First-principles data

[r2SCAN with HSE06 band edges] orthorhombic YCuS2 (space group Pnma, #62), F_S defect, site 4c at 0.3 0.25 0.26, in the growth that favours it most (remark: further charges may be stable): formation energy with Fermi level at valence band top (charge +1) = 0.12 eV, formation energy with Fermi level at valence band top (charge -1) = 4.82 eV
[DFT-HSE06] orthorhombic BaYCuSe3(010) slab (space group Cmcm, #63), top layer Ba, then 2 Se, from the bulk band edges: ionization potential = 2.91 eV
[DFT-HSE06] triclinic silica(001) slab (space group P-1, #2), top layer O, then Si, from the bulk band edges: ionization potential = 11.55 eV [expt.: SiO2 (amorphous): ionisation energy = 9.4 eV]
[DFT-r2SCAN] ullmannite-type PdSbS(210) slab, top layer S (out of Sb2S2), then a half layer of Pd, Sb2S (out of Sb2S2) and Pd: tensile surface stress averaged over directions = 0.9 N/m